At the PBE level, HfGeO₄ (space group C2/m) shows a hole mass (harmonic mean over directions) of 2.340 m_e.